Calculated properties

defect complex of N_O and H near the interface of amorphous Al2O3 on amorphous InGaZnO4, 2.7 Å into the amorphous InGaZnO4 from interface 2 | DFT-HSE06 (remark: one site in one model; a metastable level; the glass itself may hold the carrier; includes a wider rearrangement of the stack; an unsure charge correction; its depth differs with its charge; this method missed its lab check) | transition level above valence band of amorphous InGaZnO4 (+3/+2): 2.18 eV